DFT results

the gas-phase dissociative electron attachment e⁻ + ZnMe(CF3) → ZnMe + CF3⁻ by CCSD(T)//ωB97X-D3(BJ) (remark: not checked against measurements) → thermodynamic threshold energy at 0 K 1.59 eV
the gas-phase dissociative electron attachment e⁻ + PF2Br → PF2⁻ + Br by r2SCAN-D4//ωB97X-D3(BJ) (remark: not checked against measurements) → thermodynamic threshold energy at 0 K 2.44 eV